DFT results

defect chalcopyrite CdAl2Te4 (space group I-4)
functional: r2SCAN+rVV10
calculated lowest direct bandgap: 2.22 eV

tetragonal La1 Li1 Sb2 (space group I4/mmm)
functional: DFT-PBEsol
ρ(300 K) for 8 nm × 8 nm wire: 51.6 μΩ-cm